Computed values

rhombohedral WNb3HfC5 (R3m, rhombohedral), Zr substitutional on W (Zr_W), 1 out of 4
functional: r2SCAN
substitution energy: -2.90 eV

trigonal ZnCd2SSe2 (P3m1, trigonal)
functional: DD-PBE0
computed widest gap near the Fermi level: 1.700 eV
computed gap between filled and empty levels: 1.700 eV

rhombohedral Nb2Zr2C3 (R-3m, rhombohedral), neutral vacant Zr site (Vac_Zr), 28-atom supercell, referenced to the pure elements
functional: PBEsol
formation energy: 3.98 eV

NbFePd14 (P4/mmm), neutral Pd vacancy (site 3 of 5), 32-atom cell, from the pure elements
functional: r2SCAN
formation energy: 1.64 eV

monoclinic Ni4Co2FeMn (C2/m, monoclinic)
functional: PBEsol
lattice constant a: 8.547 Å
lattice constant b: 4.924 Å
lattice constant c: 4.953 Å

orthorhombic TeSeO4 (C222_1, orthorhombic)
functional: PBEsol
density: 5.351 g/cm³
mean distance to the nearest neighbour: 1.808 Å
lattice constant a: 6.640 Å
lattice constant b: 6.956 Å
lattice constant c: 7.271 Å
mean distance from Te to its 4 nearest neighbours: 2.031 Å
experiment: TeSeO4 (Cc): density 4.927 g/cm³ (X-ray diffraction)

(0 0 1) orthorhombic AlVF5 surface (Immm, orthorhombic), t_film = 3.8 Å
functional: PBEsol+U
electron affinity: 6.11 eV

(0 0 1) monoclinic indium tantalate surface (C2/m, monoclinic), t_film = 13.2 Å
functional: r2SCAN
ionization energy: 8.61 eV

Mg2YSi2 (P4/mmm)
functional: r2SCAN
lattice constant a: 4.172 Å
lattice constant c: 5.771 Å

La2Cd2PSbO2 (P4mm)
functional: r2SCAN
lattice constant a: 4.263 Å
lattice constant c: 9.470 Å

monoclinic Bi2In3Ba (C2/m, monoclinic)
functional: PET-OMat-S (machine-learned potential)
formation energy: -0.29 eV/atom

(0001) rhombohedral Mo2V3Nb2 surface (R-3m, rhombohedral), t_film = 12.5 Å
functional: SevenNet-0 (machine-learned potential)
surface energy: 3.00 J/m2